Calculated properties

ordered AlP$_{0.25}$As$_{0.25}$Sb$_{0.5}$ [P3m1], on the lattice of Ga4PAsSb2 | r2SCAN | lowest optical phonon frequency at Γ (imaginary shown as negative) 44.53 cm⁻¹
ordered MgS$_{0.5}$Se$_{0.5}$ [P3m1] | PBEsol | lowest optical phonon frequency at Γ (imaginary shown as negative) 69.46 cm⁻¹